## Au2BiSb (Pmmn)
r²SCAN+rVV10 results
electric field gradient (EFG) Vzz at bismuth nuclei: 6.54 ×10²¹ V/m²
quadrupole asymmetry parameter for bismuth: 0.46
magnitude of e²qQ/h at the Bi site: 66.8 MHz
highest Bi NQR frequency: 10.9 MHz
electric field gradient (EFG) Vzz at antimony nuclei: -3.21 ×10²¹ V/m²
quadrupole asymmetry parameter for antimony: 0.03

## Sr-Ca-Pt compound Sr₂Ca₃Pt₂ (C2/m)
r²SCAN results
single-crystal elastic constant C46: -3.2 GPa

## Mg-Ru-Zn compound Mg₅RuZn₆ (Cmmm)
r²SCAN results
electric field gradient (EFG) Vzz at ruthenium nuclei: 2.22 ×10²¹ V/m²
quadrupole asymmetry parameter for ruthenium: 0.30
magnitude of e²qQ/h at the Ru site: 24.7 MHz
highest Ru NQR frequency: 7.28 MHz

## TlSrVO4 (P212121)
r²SCAN results
bulk-to-shear modulus ratio: 2.02
longitudinal sound velocity: 4.20 km/s
vt: 2.29 km/s
average sound speed v_avg: 2.56 km/s
Debye temperature (ΘD): 303 K
minimum phonon thermal conductivity: 0.77 W/mK

## Cr₂Cu₃Sb₄ (chromium copper antimonide) (P6₃/mmc)
r²SCAN results
N(EF) with SOC: 0.41 per eV per atom

## Sc-Hf-Nb compound ScHfNb (P4/nmm)
r²SCAN results
magnetic moment: 0.07 Bohr magnetons per atom

## NbNiP8 (P-31c)
r²SCAN results
electric field gradient (EFG) Vzz at niobium nuclei: 1.89 ×10²¹ V/m²
quadrupole asymmetry parameter for niobium: 0.00
magnitude of e²qQ/h at the Nb site: 14.6 MHz
highest Nb NQR frequency: 2.43 MHz
electric field gradient (EFG) Vzz at nickel nuclei: 0.24 ×10²¹ V/m²
quadrupole asymmetry parameter for nickel: 0.00

## Sc-Ir compound Sc₃Ir (Immm)
r²SCAN results
volume per atom: 20.3 A^3/atom

## Ti₄Co₇Ge₆ (titanium cobalt germanide) (Im3̄m)
r²SCAN results
4p orbital population per Ge atom (occupied states): 3.1
centre of gravity of the occupied Ge 4p states with respect to the Fermi energy: -4.17 eV

## Mg-Au-Ga compound Mg₂Au₅Ga (I4/mmm)
r²SCAN results
partial DOS of Au 5d states at EF per eV and Au atom: 0.070
partial DOS of Ga 4s states at EF per eV and Ga atom: 0.069
partial DOS of Ga 4p states at EF per eV and Ga atom: 0.43

## C24H10Br2F8N4 (P-1)
r²SCAN+rVV10 results
energy above the convex hull: 380 meV/atom
E_coh per atom: 5.18 eV atom⁻¹
ρ_calc: 2.06 g/cm³

## NpSnBr₆ (neptunium tin bromide) (C2/m)
HSE06 results
theoretical energy band gap: 1.86 eV